First-principles data

Formula & Symmetry & Functional & Result \\
\hline
monoclinic TaNbAs$_3$P & Cm, No. 8 & GGA-PBE & mean distance from Nb to its 9 nearest neighbours 2.723 Å; mean distance from Ta to its 9 nearest neighbours 2.721 Å \\
monoclinic Nb$_2$As$_3$P & C2/m, No. 12 & GGA-PBE & mean distance from Nb to its 9 nearest neighbours 2.723 Å \\